Formula, Space group, Case, Theory, Remark, Result
double perovskite Ba2CdWO6, -, -, HSE06, -, calculated minimum direct band gap 4.800 eV
CaYPt2, P4/mmm, -0.75% [001] uniaxial strain, r2SCAN, -, length of lattice vector a 3.491 Å; lattice parameter c 6.919 Å; calculated density 10.23 g cm⁻³; average distance from each atom to its closest neighbor 2.981 Å; min. Pt–1NN distance 2.947 Å; first-shell Pt bond distance (max.) 3.697 Å
Mo4AlSiN2, P-6m2, -, PET-MAD-S 1.6 (machine-learned potential), doubtful: the cell is unstable against strain in DFT, stiffness matrix element C44 127.7 GPa; Poisson's ratio (Voigt–Reuss–Hill average) 0.249; longitudinal acoustic velocity (polycrystalline average) 6.988 km/s; polycrystalline shear wave velocity 4.037 km/s; θD^el 577.0 K
TiRhCu2, I4/mmm, -, r2SCAN, -, phonon-limited basal-plane resistivity at 300 K 16.20 micro-ohm cm; phonon resistivity ρph parallel to c at T = 300 K 33.27 micro-ohm cm; electron-phonon coupling constant λ 0.319; electron mean free path at 300 K 9.312 nm
Hf2CGe, R3m, -, r2SCAN, -, atomic volume 15.9 A^3/atom
Ta2MoC2Si, I4mm, -, r2SCAN, -, atomic volume 13.4 A^3/atom
MgFePt2, P4/mmm, +1% biaxial strain in the (001) plane, rVV10, -, atomic volume 15.4 A^3/atom
ZrAgGa2, P4/mmm, at 1.5 GPa, r2SCAN, -, atomic volume 17.3 A^3/atom